Computed values

Formula & Symmetry & Case & Method & Remark & Result & experiment \\
\hline
TaW$_4$Mo & Cmm2 & - & EAM (force field) & - & shear modulus (Hill average) 131.9 GPa; Young's modulus (Hill average) 342.3 GPa; Poisson's ratio (Hill average) 0.297; longitudinal speed of sound in a polycrystal 5.127 km/s; transverse speed of sound in a polycrystal 2.755 km/s; elastic Debye temperature 362.6 K & - \\
ZnY$_2$O$_4$ & Fd$\bar{3}$m & - & MACE-MPA-0 (machine-learned potential) & - & volume 14.7 Å³/atom & - \\
TiNbV$_4$ & F$\bar{4}$3m & - & PBEsol & - & calculated band gap 0.00 eV & - \\
Sr$_2$Ir$_2$GaGe & P4mm & - & SevenNet-l3i5 (machine-learned potential) & doubtful: it relaxed to a cell whose proportions differ from the given one's by over 8% & formation energy -0.65 eV/atom & - \\
PBiO$_5$ & C2/c & - & r2SCAN & - & electron effective mass 1.03 m_e & - \\
SnPtS$_2$Se$_2$ & C2/m & [001] axis strained uniaxially by -1.6% & optB88-vdW & - & calculated smallest direct gap 1.037 eV & - \\
HfTa$_2$Nb$_3$C$_6$ & P4/mmm & - & PBEsol & without LO-TO splitting & highest zone-center phonon 643 cm-1 & - \\
SiC & C2/m & [100] axis strained uniaxially by -2.4% & PBEsol & - & lowest optical phonon at the zone centre (negative if imaginary) 210.7 cm⁻¹ & - \\
Rb$_2$LiOCl & P4/mmm & - & PBEsol & - & calculated band gap 1.93 eV & - \\
Pb$_5$SSe$_3$Te & I4mm & [001] axis strained uniaxially by -2.25% & HSE06 & - & mean transverse strain 0.254 % & - \\
AlB2-type VB2 & P6/mmm & +1.5% shear strain between [0001] and [1-100] & PET-MAD-S 1.6 (machine-learned potential) & - & lowest optical phonon at the zone centre (negative if imaginary) 449.0 cm⁻¹ & - \\
BeCuSb & R$\bar{3}$m & - & PET-OMAD-S (machine-learned potential) & - & lowest optical phonon at the zone centre (negative if imaginary) 40.92 cm⁻¹ & - \\
Ba$_2$PbSrO$_4$ & Cmmm & - & optB88-vdW & - & formation energy -2.69 eV/atom & - \\
Lu$_2$IrNi$_3$ & R$\bar{3}$m & - & HSE06 & - & density of states within about 0.2 eV of the Fermi level 0.516 states/eV per atom & - \\
BaZnBiF & P4/nmm & - & HSEsol & - & calculated band gap 0.00 eV & - \\
AgNiP & P4/nmm & using the MgNiP cell parameters & OFR2 & - & density of states within about 0.2 eV of the Fermi level 0.702 states/eV per atom & - \\
ScAl$_4$AgSe$_8$ & R3m & - & PBEsol & - & volume 22.2 Å³/atom & - \\
Na$_3$InP$_2$O$_8$ & C2/m & - & r2SCAN & - & lowest optical phonon at the zone centre (negative if imaginary) 54.25 cm⁻¹; mean electronic relative permittivity 2.640; long-wavelength refractive index (mean over directions) 1.625 & - \\
La$_4$Ni$_2$Zn$_2$BC & I4/mmm & - & HSEsol+SOC & doubtful: the cell and its end members may not have kept one structure & energy of mixing from La2NiZnC and La2NiZnB in the P4/mmm structure -14.04 meV/atom & - \\
Hg3ZnTe4 & Amm2 & at 4 GPa & HSE06 & - & calculated band gap 0.60 eV & - \\
CuAlS2 & P-4m2 & - & sX-LDA & - & calculated smallest direct gap 2.737 eV & CuAlS2 (I-42d): band gap 3.45 eV \\
LiCa$_4$P$_3$N$_6$ & Im$\bar{3}$m & - & SevenNet-0 (machine-learned potential) & - & shear modulus (Hill average) 21.29 GPa; Young's modulus (Hill average) 57.80 GPa; elastic constant C11 134.7 GPa; elastic constant C12 33.81 GPa; elastic constant C44 10.90 GPa; Poisson's ratio (Hill average) 0.357 & - \\
Ba$_2$Sr$_2$Mg$_4$SiGe$_3$ & I4mm & - & optB86b-vdW & doubtful: it includes the strain energy of another functional's geometry & formation energy -0.56 eV/atom & - \\
Sc2SSe2 & Immm & +3% biaxial strain in the (001) plane & PET-OMat-S+D3(BJ) (machine-learned potential) & - & volume 23.2 Å³/atom & - \\